DFT results

NiMoTi2 in #123 | RPA@r²SCAN | formation energy -0.22 eV per atom
GaRu2Ti3 in #123 | MACE-MPA-0 (machine-learned potential) | formation energy -0.62 eV per atom